{"compound": "TiCoSi", "space_group": "P-62m", "method": "r²SCAN", "minimum optical phonon frequency ω_min at the Γ point (imaginary modes negative) [cm^-1]": 101.2}
{"compound": "CdPb2SeTe2", "space_group": "I-4m2", "system": "on the lattice of CdHg2SeTe2", "method": "PBEsol", "minimum optical phonon frequency ω_min at the Γ point (imaginary modes negative) [cm^-1]": -59.15}
{"compound": "orthorhombic Hf₂ZrMoN₄", "space_group": "Pmmm", "method": "SevenNet-l3i5 (machine-learned potential)", "minimum optical phonon frequency ω_min at the Γ point (imaginary modes negative) [cm^-1]": 26.09}
{"compound": "pseudobrookite magnesium dititanate", "method": "r²SCAN", "minimum optical phonon frequency ω_min at the Γ point (imaginary modes negative) [cm^-1]": 120.5, "orientation-averaged phonon thermal conductivity at 300 K [W m-1 K-1]": 9.630, "lattice thermal conductivity (κxx + κyy + κzz)/3 at 300 K with one isotope per element [W m-1 K-1]": 9.670}
{"compound": "monoclinic RbC₂O₂", "space_group": "C2/m", "method": "PBEsol", "minimum optical phonon frequency ω_min at the Γ point (imaginary modes negative) [cm^-1]": 63.98, "average high-frequency dielectric constant": 2.664, "mean long-wavelength refractive index": 1.632}
{"compound": "trigonal Ce₂N₂Se", "space_group": "P3̄m1", "system": "(0001)-plane biaxial strain: -2%", "method": "r²SCAN", "minimum optical phonon frequency ω_min at the Γ point (imaginary modes negative) [cm^-1]": 118.5}
{"compound": "trigonal Na₆OTe₂", "space_group": "P3̄m1", "method": "SevenNet-l3i5 (machine-learned potential)", "minimum optical phonon frequency ω_min at the Γ point (imaginary modes negative) [cm^-1]": 52.66}
{"compound": "rhombohedral Ba₄As₂HBr", "space_group": "R3̄m", "system": "+3% (0001) biaxial strain, out-of-plane dimension fixed", "method": "SevenNet-0 (machine-learned potential)", "remark": "doubtful: it relaxed to a cell whose proportions differ from the given one's by over 8%", "minimum optical phonon frequency ω_min at the Γ point (imaginary modes negative) [cm^-1]": 21.67}